Task: estimate the r2SCAN+rVV10 result for an m-HfO₂ (111) slab in vacuum (P21/c, 8 cation layers) (4 O removed per 49 Å² of each surface, with 2 F added in place of each) (remark: not checked against measurements).
Answer: mean d(M–O_3c) at the surface 2.05 Å, average net atomic charge (Bader) of surface oxygen with 3 cation neighbors -1.27 e, mean d(M–O_4c) at the surface 2.21 Å and average net atomic charge (Bader) of surface oxygen with 4 cation neighbors -1.35 e

Task: estimate the r2SCAN+rVV10 result for a free-standing (100) film of 8 cation layers cut from tetragonal (P42/nmc) Hf0.5Zr0.5O2 (indexed on a 3.6 × 3.6 × 5.2 Å cell, Hf and Zr in alternate planes, with 5 H2O taken up on each face per 37 Å² cell) (remark: not checked against measurements; some molecules are loosely bound and turn easily; sensitive to the arrangement of H).
Answer: average metal–oxygen bond distance for O bonded to 3 cations on the side with the lower vacuum level 2.11 Å, Bader charge averaged over O sites bound to 3 cations on the face of lower vacuum level -1.32 e, mean bond distance of OH attached to 1 cation on the side with the lower vacuum level 2.06 Å, mean q_Bader of OH bound to 1 cation (face with lower E_vac) -0.69 e, average bond length of OH bonded to 2 cations on the surface with the lower vacuum level 2.21 Å and mean Bader charge on OH coordinated to 2 cations on the lower-vacuum-level side -0.70 e

Task: estimate the r2SCAN+rVV10 result for a free-standing (110) film of 7 cation layers cut from cubic (Fm-3m) ZrO2 (bare, held to its symmetry) (remark: not checked against measurements; keeps its phase only while its symmetry is held).
Answer: mean d(M–O_3c) at the surface 2.16 Å and average net atomic charge (Bader) of surface oxygen with 3 cation neighbors -1.32 e

Q: What does r2SCAN+rVV10 give for a free-standing (11-20) film of 6 cation layers cut from α (corundum, R-3c) Al2O3 (indexed on a 4.8 × 4.8 × 13.0 Å cell, with 2 H2O taken up on each face per 36 Å² cell) (remark: not checked against measurements)?
A: The mean d(M–O_3c) at the surface is 1.83 Å, the average net atomic charge (Bader) of surface oxygen with 3 cation neighbors is -1.65 e, the mean d(M–O_4c) at the surface is 1.92 Å, the average net atomic charge (Bader) of surface oxygen with 4 cation neighbors is -1.67 e, the mean metal–ligand bond length of surface OH species attached to 1 metal centre is 1.81 Å and the average Bader charge of surface OH bonded to 1 cation is -0.80 e.